Computed values

| formula | system | method | remark | result |
|---|---|---|---|---|
| regular Si-Si bond with added H and Cl near the interface of SiO2 on Si(001) (model 2) | 1.9 angstroms inside the silicon from interface 1 | DFT-HSE06 | one site in one model; this method missed its lab check | a_iso (29Si, atom with the most spin, q = +1) -151.9 MHz |
| Si_C near the interface of SiO2 with the polar (0001) and (000-1) faces of 4H-SiC | interface 1: SiO2 on Si-face 4H-SiC(0001), depth in SiC: 3.8 Å, nearest neighbors of site: 4 Si | DFT-HSE06 | one site in one model; this method missed its lab check | a_iso (29Si, atom with the most spin, q = +2) -1.5 MHz |